{"formula": "triclinic Mg2Pb2TeSSe2", "sg": "P-1, triclinic", "xc": "PBEsol", "calculated band gap [eV]": 0.76}
{"formula": "In3AlSbP2As", "sg": "Ima2", "xc": "SCAN0", "calculated band gap [eV]": 1.52}